First-principles data

Task: estimate the GGA-PBEsol result for Al_3/α-Al2O3(0001) (clean surface) (before reaction with the surface) (remark: the same calculation in r2SCAN+rVV10 missed its lab check; the flat form isn't level).
Answer: energy of the heaped or upright form less the flat-lying form -0.55 eV